DFT results

compound	space group	case	functional	remark	result	lab value
K2MnCl4Br2	I4/mmm	(101) surface, 11.3 Å film	vdW-DF-C09	-	largest atomic spin magnetic moment 2.949 Bohr magnetons	-
InAl4P5	I-4m2	Cd substituting for In, 1 in 5	PBEsol	doubtful	total spin magnetic moment of the cell 0.426 Bohr magnetons; largest atomic spin magnetic moment 0.031 Bohr magnetons	-
NbRu<sub>5</sub> intermetallic	Cmmm	(100)-oriented surface, 7.6 Å film	optB88-vdW	-	vacuum work function 4.41 eV	-
In<sub>4</sub>AlP<sub>3</sub>As<sub>2</sub>	Imm2	neutral Al antisite on the P site (Al<sub>P</sub>) (next to 4 In), 30-atom cell	HSE06	-	computed largest gap near E<sub>F</sub> 0.682 eV; computed ε(lowest unoccupied) − ε(highest occupied) 0.000 eV	-
Y3Al	Pm-3m	(311) surface, 8.5 Å film	PET-MAD-S 1.6 (machine-learned potential)	-	surface energy 1.19 J/m²	-
Zn2InAl2	I4/mmm	(100) surface, 4.0 Å film	HSE06	-	computed bandgap energy 0.00 eV	-
Mo3Pd13	Amm2	neutral Pd-on-Mo antisite (next to 1 Mo and 11 Pd), 32-atom cell, Mo-rich	r2SCAN+rVV10+SOC	doubtful: it includes the strain energy of another functional's geometry	E<sub>f</sub> -0.04 eV	-
LiFeN	Pmn21	-	MACE-MPA-0 (machine-learned potential)	without LO-TO splitting	highest phonon wavenumber at q = 0 (without LO–TO splitting) 468 cm⁻¹	-
γ-TaNO(001)	-	6.4 Å film	r2SCAN	-	surface energy 1.23 J/m²	-
MoTlOCl4	C2	-	HSE12s	-	largest atomic spin magnetic moment 0.507 Bohr magnetons	-
FeCoPdNi intermetallic	P4mm	(110)-oriented surface, 5.4 Å film	HSE06	-	vacuum work function 4.47 eV	-
magnesium sulfide	P6<sub>3</sub>mc	-	LDA	doubtful: it includes the strain energy of another functional's geometry	formation energy from the elements -1.44 eV atom⁻¹	MgS (Fm-3m): formation enthalpy = -346 kJ/mol (298.15 K)
CoNi<sub>2</sub>AgAl<sub>4</sub> intermetallic	P4/mmm	neutral Co vacancy defect (Vac<sub>Co</sub>), 32-atom cell	PBEsol+DMFT	-	maximum long-time d-shell magnetic moment in the paramagnetic phase 0.245 Bohr magnetons; highest instantaneous on-site magnetic moment of the d electrons 1.331 Bohr magnetons	-
tetraberyllium boride(100)	P4/nmm	10.0 Å film	HSE06	-	vacuum work function 4.86 eV	-
CdI2-type hafnium disulfide	-	Hf-site Mn (Mn<sub>Hf</sub>), 1 in 9	LMBJ	-	total spin magnetic moment of the cell 3 Bohr magnetons; largest atomic spin magnetic moment 2.853 Bohr magnetons	-
cesium sodium mercury fluoride CsNaHgF<sub>6</sub>	P312	(11-20)-oriented surface, 11.8 Å film	PBEsol	-	surface energy 0.20 J/m²	-